Computed values

[PBEsol] SnWO4 (I41md) (remark: doubtful: the cell and its end members may not have kept one structure): energy of mixing from SnO2 and WO2 in the P42/mnm structure = 106.4 meV/atom